* PbCs4O4 (P21/c): r2SCAN+rVV10 elastic constant (C46) -1.1 GPa
* PtPdBa3 (C2/m): r²SCAN elastic constant (C11) 28.1 GPa, elastic constant (C12) 16.9 GPa, elastic constant (C13) 14.7 GPa, elastic constant (C22) 44.7 GPa, elastic constant (C23) 11.8 GPa, elastic constant (C33) 36.6 GPa